Crystal & Space group & Method & Bulk modulus B [GPa] \\
\hline
Nb4GdSe8 & P6_3/mmc & r²SCAN & 63 \\
Nb$_{8}$Ba$_{7}$K$_{8}$TeS$_{32}$ & P1, #1 & r²SCAN & 22 \\
NiMo$_{2}$B$_{4}$ & Immm, #71 & r²SCAN & 288 \\
ZnI$_{2}$ & I4$_{1}$/acd, #142 & r²SCAN+rVV10 & 12 \\
GaZn$_{5}$Ir$_{9}$Si$_{3}$ & P4mm, #99 & r²SCAN & 246 \\
TcAlN$_{2}$ & P-4m2, #115 & r²SCAN & 223 \\
AlBeZnAgTe$_{4}$ & P222, #16 & r²SCAN+rVV10 & 54 \\
ordered Sc$_{0.25}$Ga$_{0.75}$N & Cm, #8 & r²SCAN & 178 \\